* CHCHCCHO* + O* → CHCHCCO* + OH* on Rh(100): harmonic transition-state theory on r2SCAN+rVV10//rev-vdW-DF2 (remark: the same calculation in rev-vdW-DF2 missed its lab check on barriers) log10 of the forward rate constant in s⁻¹ at 200 °C, per site at unit coverages -4.1, log10 of the forward rate constant in s⁻¹ at 300 °C, per site at unit coverages -1.1, log10 of the forward rate constant in s⁻¹ at 400 °C, per site at unit coverages 1.0, log10 of the reverse rate coefficient in s⁻¹ per surface site at 300 °C, for unit coverages of the reacting species 0.4
* reaction IrF6* + Al* → IrF5* + AlF* on Al/Ir-terminated IrAl(110) precovered with 3.9 Al per nm², simulation cell of 1.02 nm² in the surface plane: harmonic transition-state theory on optB88-vdW//rev-vdW-DF2 (remark: the same calculation in rev-vdW-DF2 missed its lab check on clean surfaces' barriers; an adsorbed state may be short-lived; it may split as it lands; the saddle is mainly another motion than the bond's breaking; may be too fast, as any rise to the separated fragments isn't counted; further bonds break past the saddle) log10 of the forward rate constant in s⁻¹ at 200 °C, per site at unit coverages 9.4, log10 of the forward rate constant in s⁻¹ at 300 °C, per site at unit coverages 10.0, log10 of the forward rate constant in s⁻¹ at 400 °C, per site at unit coverages 10.4
* the reaction NiCp(NO)* → Ni(NO)* + (Cp)* on Ni-terminated δ-Ni2Si(100) (axes b < a < c) precovered with 13.4 Si per nm², 1.05 nm² cell: harmonic transition-state theory on r2SCAN+rVV10//rev-vdW-DF2 (remark: the same calculation in rev-vdW-DF2 missed its lab check on clean surfaces' barriers; an adsorbed state may be short-lived; the barrier may be too high, as the path starts above the reactants' lowest state; the surface itself rearranges; DFT didn't follow the whole path; may be too fast, as any rise to the separated fragments isn't counted) base-10 logarithm of the forward reaction rate constant in s⁻¹ at 200 °C -4.5, base-10 logarithm of the forward reaction rate constant in s⁻¹ at 300 °C -1.4, base-10 logarithm of the forward reaction rate constant in s⁻¹ at 400 °C 0.8
* reaction CoCp(CO)2* → CoCp(CO)* + CO* on Si-terminated CoSi2(111) precovered with 16.1 Si per nm², simulation cell of 1.49 nm² in the surface plane: harmonic transition-state theory on r2SCAN+rVV10//rev-vdW-DF2 (remark: the same calculation in rev-vdW-DF2 missed its lab check on clean surfaces' barriers; may be too fast, as any rise to the separated fragments isn't counted) base-10 logarithm of the forward reaction rate constant in s⁻¹ at 200 °C 3.5, base-10 logarithm of the forward reaction rate constant in s⁻¹ at 300 °C 5.3, base-10 logarithm of the forward reaction rate constant in s⁻¹ at 400 °C 6.5, log10 of the reaction probability per gas-surface collision at 300 °C -3.5
* HfI2 + H → HfI + HI reaction with all species adsorbed on Hf/N-terminated HfN(100): harmonic transition-state theory on RPBE//rev-vdW-DF2 (remark: freeing the products takes more than this barrier; a reactant or product has no intact minimum) log10 of the forward rate constant in s⁻¹ at 200 °C, per site at unit coverages -19.0, log10 of the forward rate constant in s⁻¹ at 300 °C, per site at unit coverages -13.4, log10 of the forward rate constant in s⁻¹ at 400 °C, per site at unit coverages -9.4
* H2O* → OH* + H* (MnP-type RhSi(011), b < a < c, Si-terminated, precovered with 12.6 Si nm⁻²), simulation cell of 1.58 nm² in the surface plane: harmonic transition-state theory on rev-vdW-DF2 (remark: this method missed its lab check on clean surfaces' barriers; the surface itself rearranges; the layer rearranges into a higher form than its reference, and a lower one may exist; the search may have missed a lower arrangement of the layer) base-10 logarithm of the forward reaction rate constant in s⁻¹ at 200 °C 12.4, base-10 logarithm of the forward reaction rate constant in s⁻¹ at 300 °C 12.4, base-10 logarithm of the forward reaction rate constant in s⁻¹ at 400 °C 12.5, log10 of the reverse rate coefficient in s⁻¹ per surface site at 300 °C, for unit coverages of the reacting species 2.5, log10 of the reaction probability per gas-surface collision at 300 °C -0.3
* the reaction CH3OH* → CH3* + OH* on Mo(321) precovered with 9.0 CO per nm², 1.11 nm² cell: harmonic transition-state theory on optB88-vdW//rev-vdW-DF2 (remark: the same calculation in rev-vdW-DF2 missed its lab check on clean surfaces' barriers; the layer has a lower arrangement that the search missed; the search may have missed a lower arrangement of the layer; the barrier may be too low, as DFT didn't follow the whole path) base-10 logarithm of the forward reaction rate constant in s⁻¹ at 200 °C -1.1, base-10 logarithm of the forward reaction rate constant in s⁻¹ at 300 °C 1.6, base-10 logarithm of the forward reaction rate constant in s⁻¹ at 400 °C 3.5, log₁₀ of the reaction probability per gas-surface collision at 300 °C, without blocking by the layer -5.2
* SiFN(CH3)2(a) → SiN(CH3)2(a) + F(a) on the Si-terminated (110) face of Mo5Si3: harmonic transition-state theory on optB88-vdW//rev-vdW-DF2 (remark: the same calculation in rev-vdW-DF2 missed its lab check on barriers) base-10 logarithm of the forward reaction rate constant in s⁻¹ at 200 °C 5.1, base-10 logarithm of the forward reaction rate constant in s⁻¹ at 300 °C 6.4, base-10 logarithm of the forward reaction rate constant in s⁻¹ at 400 °C 7.4, log10 of the reverse rate coefficient in s⁻¹ per surface site at 300 °C, for unit coverages of the reacting species 8.7
* the reaction cyclo[CCCH2CHCCCHCH]* → CCH2CHCCCHCHC* on Ir(100): harmonic transition-state theory on optB88-vdW//rev-vdW-DF2 (remark: the same calculation in rev-vdW-DF2 missed its lab check on barriers) base-10 logarithm of the forward reaction rate constant in s⁻¹ at 200 °C 1.7, base-10 logarithm of the forward reaction rate constant in s⁻¹ at 300 °C 3.8, base-10 logarithm of the forward reaction rate constant in s⁻¹ at 400 °C 5.3, base-10 logarithm of the reverse reaction rate constant in s⁻¹ at 300 °C -3.9
* reaction Al(C2H5)(acac)* → Al(acac)* + C2H5* on Al-terminated NiAl(100), acac: acetylacetonate: harmonic transition-state theory on rev-vdW-DF2 (remark: this method missed its lab check on barriers; the barrier may be far too high, as the top wasn't joined to the reactant; no saddle, as the path falls straight to the products) base-10 logarithm of the forward reaction rate constant in s⁻¹ at 200 °C 1.8, base-10 logarithm of the forward reaction rate constant in s⁻¹ at 300 °C 3.7, base-10 logarithm of the forward reaction rate constant in s⁻¹ at 400 °C 5.1, log10 of the reverse rate coefficient in s⁻¹ per surface site at 300 °C, for unit coverages of the reacting species 7.0
* the reaction AlHF* → AlH* + F* on Pt(111): harmonic transition-state theory on optB88-vdW//rev-vdW-DF2 (remark: the same calculation in rev-vdW-DF2 missed its lab check on barriers; the saddle has no imaginary mode on a rigid slab) base-10 logarithm of the forward reaction rate constant in s⁻¹ at 200 °C -5.3, base-10 logarithm of the forward reaction rate constant in s⁻¹ at 300 °C -2.3, base-10 logarithm of the forward reaction rate constant in s⁻¹ at 400 °C -0.2, log10 of the reverse rate coefficient in s⁻¹ per surface site at 300 °C, for unit coverages of the reacting species 11.0
* elementary step SiBr2CH3* → SiBrCH3* + Br* on Si-terminated MoSi2(10-11) (hexagonal phase): harmonic transition-state theory on r2SCAN+rVV10//rev-vdW-DF2 (remark: the same calculation in rev-vdW-DF2 missed its lab check on barriers; no saddle, as the path falls straight to the products) base-10 logarithm of the forward reaction rate constant in s⁻¹ at 200 °C 11.1, base-10 logarithm of the forward reaction rate constant in s⁻¹ at 300 °C 11.3, base-10 logarithm of the forward reaction rate constant in s⁻¹ at 400 °C 11.4
* the reaction Mo(OH)Cl4* + H* → MoCl4* + H2O* on Mo/N-terminated β-Mo2N(001): harmonic transition-state theory on RPBE//rev-vdW-DF2 (remark: only an estimate, as no saddle converged) log10 of the forward rate constant in s⁻¹ at 200 °C, per site at unit coverages -5.5, log10 of the forward rate constant in s⁻¹ at 300 °C, per site at unit coverages -2.1, log10 of the forward rate constant in s⁻¹ at 400 °C, per site at unit coverages 0.4, log10 of the reverse rate coefficient in s⁻¹ per surface site at 300 °C, for unit coverages of the reacting species 1.0
* adsorbed Ta(CH3)3Cl splitting into adsorbed Ta(CH3)2Cl and adsorbed CH3 on the Al-terminated (110) facet of Al3Ta, precovered with 2.9 C2H5 nm⁻², simulation cell of 1.4 nm² in the surface plane: harmonic transition-state theory on rev-vdW-DF2 (remark: this method missed its lab check on clean surfaces' barriers; the saddle has no imaginary mode on a rigid slab) base-10 logarithm of the forward reaction rate constant in s⁻¹ at 200 °C 3.5, base-10 logarithm of the forward reaction rate constant in s⁻¹ at 300 °C 5.3, base-10 logarithm of the forward reaction rate constant in s⁻¹ at 400 °C 6.6, log10 of the reverse rate coefficient in s⁻¹ per surface site at 300 °C, for unit coverages of the reacting species 4.4
* the reaction Si2Cl6* → SiCl2SiCl3* + Cl* on Si-terminated C54-TiSi2(111) precovered with 8.8 CH3 per nm², 1.36 nm² cell: harmonic transition-state theory on r2SCAN+rVV10//rev-vdW-DF2 (remark: the same calculation in rev-vdW-DF2 missed its lab check on clean surfaces' barriers; the surface itself rearranges; may include a further rebuilding of the surface; the barrier may be too low, as DFT didn't follow the whole path; may be too fast, as any rise to the separated fragments isn't counted) base-10 logarithm of the forward reaction rate constant in s⁻¹ at 200 °C -5.3, base-10 logarithm of the forward reaction rate constant in s⁻¹ at 300 °C -2.1, base-10 logarithm of the forward reaction rate constant in s⁻¹ at 400 °C 0.1, log₁₀ of the reaction probability per gas-surface collision at 300 °C, without blocking by the layer -15.5
* surface reaction SiBr3Cl(a) → SiBr3(a) + Cl(a) on the Si termination of HfSi(210) (unit cell axes b < c < a): harmonic transition-state theory on rev-vdW-DF2 (remark: this method missed its lab check on barriers; the path may rise further; only an estimate, as no saddle converged; further bonds break past the saddle) base-10 logarithm of the forward reaction rate constant in s⁻¹ at 200 °C 12.2, base-10 logarithm of the forward reaction rate constant in s⁻¹ at 300 °C 12.2, base-10 logarithm of the forward reaction rate constant in s⁻¹ at 400 °C 12.2, log10 of the reverse rate coefficient in s⁻¹ per surface site at 300 °C, for unit coverages of the reacting species -9.3, log10 of the reaction probability per gas-surface collision at 300 °C 0.0
* reaction Ru(dmbd)(CO)3* → Ru(CH3C(CH)C(CH2)CH3)(CO)3* + H* on Ru(10-15) precovered with 11.8 H per nm², 1.69 nm² cell, dmbd: 2,3-dimethylbutadiene: harmonic transition-state theory on rev-vdW-DF2 (remark: this method missed its lab check on clean surfaces' barriers; an adsorbed state may be short-lived; it may split as it lands; may be too fast, as any rise to the separated fragments isn't counted) base-10 logarithm of the forward reaction rate constant in s⁻¹ at 200 °C 4.7, base-10 logarithm of the forward reaction rate constant in s⁻¹ at 300 °C 6.0, base-10 logarithm of the forward reaction rate constant in s⁻¹ at 400 °C 6.9
* SiH2I2* → SiHI2* + H* on Si-precovered Co/Si-terminated CoSi(100) (13.7 Si/nm²), simulation cell of 1.17 nm² in the surface plane: harmonic transition-state theory on optB88-vdW//rev-vdW-DF2 (remark: the same calculation in rev-vdW-DF2 missed its lab check on clean surfaces' barriers) base-10 logarithm of the forward reaction rate constant in s⁻¹ at 200 °C 8.9, base-10 logarithm of the forward reaction rate constant in s⁻¹ at 300 °C 9.5, base-10 logarithm of the forward reaction rate constant in s⁻¹ at 400 °C 10.0, log10 of the reverse rate coefficient in s⁻¹ per surface site at 300 °C, for unit coverages of the reacting species 0.6, log10 of the reaction probability per gas-surface collision at 300 °C -1.4
* cleavage of AlH3* into AlH2* and H* on the Al/Cu-terminated (101) surface of θ-phase CuAl2: harmonic transition-state theory on RPBE//rev-vdW-DF2 base-10 logarithm of the forward reaction rate constant in s⁻¹ at 200 °C 10.8, base-10 logarithm of the forward reaction rate constant in s⁻¹ at 300 °C 11.2, base-10 logarithm of the forward reaction rate constant in s⁻¹ at 400 °C 11.4, log10 of the reverse rate coefficient in s⁻¹ per surface site at 300 °C, for unit coverages of the reacting species 9.5, log10 of the reaction probability per gas-surface collision at 300 °C 0.0
* the reaction Ru(acac)2(CO)2* → Ru(CH3C(O)CC(CH3)O)(acac)(CO)2* + H* on Al-terminated RuAl(100) precovered with 14.9 Al per nm², 1.61 nm² cell, acac: acetylacetonate: harmonic transition-state theory on r2SCAN+rVV10//rev-vdW-DF2 (remark: the same calculation in rev-vdW-DF2 missed its lab check on clean surfaces' barriers; the program warned about an electronic state; an adsorbed state may be short-lived; the layer is metastable; may be too fast, as any rise to the separated fragments isn't counted) base-10 logarithm of the forward reaction rate constant in s⁻¹ at 200 °C -1.3, base-10 logarithm of the forward reaction rate constant in s⁻¹ at 300 °C 1.1, base-10 logarithm of the forward reaction rate constant in s⁻¹ at 400 °C 2.9
* reaction ScCp2Cl* + Si* → ScCp2* + SiCl* on Sc/Si-terminated ScSi(010) (axes c < a < b): harmonic transition-state theory on optB88-vdW//rev-vdW-DF2 (remark: the same calculation in rev-vdW-DF2 missed its lab check on barriers; no saddle, and the path may rise further) log10 of the forward rate constant in s⁻¹ at 200 °C, per site at unit coverages -14.2, log10 of the forward rate constant in s⁻¹ at 300 °C, per site at unit coverages -9.5, log10 of the forward rate constant in s⁻¹ at 400 °C, per site at unit coverages -6.1
* reaction iPr-amd* → CH3CH(CH3)NCCH3* + CH3CH(CH3)N* on Al/Cu-terminated η2-CuAl(001) (axes b < c < a), iPr-amd: N,N'-diisopropylacetamidinate: harmonic transition-state theory on r2SCAN+rVV10//rev-vdW-DF2 (remark: the same calculation in rev-vdW-DF2 missed its lab check on barriers) base-10 logarithm of the forward reaction rate constant in s⁻¹ at 200 °C -0.7, base-10 logarithm of the forward reaction rate constant in s⁻¹ at 300 °C 1.6, base-10 logarithm of the forward reaction rate constant in s⁻¹ at 400 °C 3.2, log10 of the reverse rate coefficient in s⁻¹ per surface site at 300 °C, for unit coverages of the reacting species 1.4
* splitting of Si(CH3)3(OH)* into co-products Si(CH3)2(OH)* and CH3* on the (110) face of tungsten: harmonic transition-state theory on RPBE//rev-vdW-DF2 base-10 logarithm of the forward reaction rate constant in s⁻¹ at 200 °C -0.6, base-10 logarithm of the forward reaction rate constant in s⁻¹ at 300 °C 1.6, base-10 logarithm of the forward reaction rate constant in s⁻¹ at 400 °C 3.1, log10 of the reverse rate coefficient in s⁻¹ per surface site at 300 °C, for unit coverages of the reacting species -1.9, log10 of the reaction probability per gas-surface collision at 300 °C -14.3
* H loss from adsorbed Rh(CH2CHCH2)(CO)2 to give Rh(CH2CHCH)(CO)2* and H* on the Al/Rh termination of RhAl(110) after preadsorption of 4.0 C2H5/nm², simulation cell of 1.01 nm² in the surface plane: harmonic transition-state theory on RPBE//rev-vdW-DF2 (remark: the layer rearranges into a higher form than its reference, and a lower one may exist; the barrier may be too high, as the path starts above the reactants' lowest state; may be too fast, as any rise to the separated fragments isn't counted; the reactant is unbound in this method, so this means little) base-10 logarithm of the forward reaction rate constant in s⁻¹ at 200 °C -4.9, base-10 logarithm of the forward reaction rate constant in s⁻¹ at 300 °C -1.8, base-10 logarithm of the forward reaction rate constant in s⁻¹ at 400 °C 0.4